Formula  Space group  System  Method  Remark  Magnetic moment per atom [μ_B/atom]
Ti2Co3Al intermetallic  Cmmm  (100) surface plane, 8.2 Å thick film  DFT-PBEsol  -  0.00
Co2Cu3AgAl4  Amm2  -  DFT-r2SCAN  -  0.36
SrPdMnGe2  I-4m2  (100) surface, 8.5 Å film  DFT-r2SCAN  -  0.68
Fe6Co5Ni intermetallic  -  (10-10) film, roughly 10 Å in thickness, corresponding to a {211} face of the cubic parent  DFT-PBEsol  -  2.15
manganese palladium telluride (MnPdTe4)  -  (010) film, ~8 Å thick ({11-20} of the parent hexagonal lattice), outermost Mn replaced by Fe  DFT-HSE06  -  0.49
RuZn3 intermetallic  -  (100) film, around 7 angstroms thick, outermost zinc swapped out for cadmium  DFT-PBEsol  -  0.06
RhNi3Ag2 intermetallic  P1  -  HSE12s  doubtful: the cells may differ in a second way, such as a distortion that only some of them made, so their differences needn't come from the stated change  0.64
Rh3NiGa2 intermetallic  P-3m1  (11-20) surface plane, 8.4 Å thick film  DFT-PBEsol  -  0.11
TaMoFe4 intermetallic  -  (10-10) film, thickness ≈ 8 Å  DFT-PBEsol  -  0.72
Ta2RuCo2Ni3 intermetallic  Amm2  -  DFT-r2SCAN  -  0.22
Fe2RuSn3 intermetallic  Imma  -  DFT-HSE06  -  0.98
europium sulfide (EuS2)  Immm  -  DFT-HSE06  -  2.00